At the HSE06 level, a C substitutional on Al paired with a Cl substitutional on O in corundum (Al₂O₃) (charge +1, spin 1/2, about C1 symmetry, nucleus: Al with 6 O at 1.85 to 2.17 Å, 2.8 Å from the atom with the most spin) shows a quadrupole coupling eQVzz/h of ²⁷Al of 6.81 MHz, a field-gradient asymmetry η of 0.35, a net spin on the atom (in its Voronoi cell) of 0.003 electrons, a net s spin on the atom (in its PAW sphere) of 0.001 electrons and a net p spin on the atom (in its PAW sphere) of 0.001 electrons.
At the PBEsol on HSE06 geometries level, a C substitutional on N paired with a Zr substitutional on Al in wurtzite AlN [P6₃mc, #186] (charge -1, spin 1/2, about Cs symmetry, nucleus: Al with 4 N at 1.84 to 1.90 Å, 3.22 Å from the atom with the most spin, mean of 2 alike) shows a quadrupole coupling eQVzz/h of ²⁷Al of -2.48 MHz and a net spin on the atom (in its Voronoi cell) of 0.013 electrons.